Calculated properties

Compound & Symmetry & Method & Calculated VBM–CBM gap [eV] \\
\hline
tetragonal Ga9SnBi2 & P4/mmm & DFT (PBEsol) & 0.00 \\